Simulation summary

Task: estimate the r2SCAN meta-GGA result for a neutral Cl monovacancy (4-fold site) in Cl6 O1 Sr4 (space group P63mc) (44-atom cell, from the pure elements).
Answer: formation energy 4.91 eV

Q: What does rev-vdW-DF2 give for a neutral Ta-on-Zr antisite in a sheet of S6 Ta1 Zr2 (27-atom cell, from the pure elements) (remark: doubtful: it includes the strain energy of another functional's geometry)?
A: The formation energy is 1.97 eV.

Q: What does r²SCAN+rVV10 give for a neutral Co vacancy (6-fold site) in HfCoAl (space group P31m) (27-atom cell, from the pure elements)?
A: The formation energy is 0.67 eV.

Task: estimate the r2SCAN meta-GGA result for a neutral Pt-on-Mg antisite in Mg1 Pt2 (space group I41/amd) (24-atom cell, Mg-rich).
Answer: formation energy 2.67 eV

Task: estimate the r2SCAN meta-GGA result for a neutral H interstitial in YPt3Ni2 (space group P6/mmm) (36-atom cell, from the pure elements).
Answer: formation energy 0.56 eV

Q: What does MACE-MPA-0 (machine-learned potential) give for a neutral O monovacancy (site 5 of 6) in Nb1 O6 Sn1 Ta1 (space group Cm) (27-atom cell, from the pure elements)?
A: The formation energy is 5.98 eV.

Task: estimate the MACE-MPA-0 (machine-learned potential) result for a neutral Ge monovacancy in Ge2 Rh3 (space group P-3m1) (30-atom cell, Ge-rich).
Answer: formation energy 2.56 eV

Q: What does r²SCAN+D3(BJ) give for a neutral Ge monovacancy (site 2 of 2) in Ge2 K1 Rb3 Zn2 (space group Pm) (32-atom cell, from the pure elements) (remark: doubtful)?
A: The formation energy is 2.29 eV.